Simulation summary

a-Si3N4 slab terminated by NH2 (4.3 nm⁻²) and NH (4.3 nm⁻²), reaction [C3H4F3S]* + MoO2Cl2 → Cl* + [C3H4F3S]MoO2Cl at a full inhibitor layer of CF3C2H4SH (bound by CF3C2H4SH + NH2* → C3H4SF3* + NH3; 3.4 per nm²), less one molecule per cell,, 1.16 nm² cell by rev-vdW-DF2//r2SCAN+rVV10 (remark: not checked against measurements; its edge-sharing tetrahedra may be unusually reactive; one patch of a glass that a learned potential made; the by-product is still bonded; the reference layer relaxed to a lower form; the slab has a lower form) => reaction energy (from the separated reactants to an intermediate that still holds the by-product) 0.72 eV
a-HfO2 with an OH site density of 6.7 sites/nm², reaction O-H* + Hf(NMe2)4 → O-Hf(NMe2)3* + HNMe2 (Hf(NMe2)4 = tetrakis(dimethylamido)hafnium) at a full inhibitor layer of acetylacetone (enol) (bound by Hacac + OH* → C5H7O2* + H2O; 3.3 per nm²), 1.19 nm² cell by r2SCAN+rVV10 (remark: not checked against measurements; a surface atom is drawn up, over an unknown barrier; one patch of a glass that a learned potential made) => reaction energy (from the separated reactants to the adsorbed products) 0.39 eV, reaction energy (from the separated reactants to the separated products) 0.60 eV